DFT results

Calculations on AgCuAl6 (P4/mmm) with PBEsol yield a bulk elastic modulus of 96 GPa.
Calculations on PdGe (P2_13) (at 15 GPa) with vdW-DF3-opt2 yield a density of states N(E) averaged over approximately EF ± 0.2 eV of 0.317 states/eV per atom.
With r2SCAN, we obtain for Na2TaBiO6 (R3) a low-frequency dielectric constant of 50.7.
With mBEEF, we obtain for GaAlO2 (R-3m) a density of states N(E) averaged over approximately EF ± 0.2 eV of 0.023 states/eV per atom.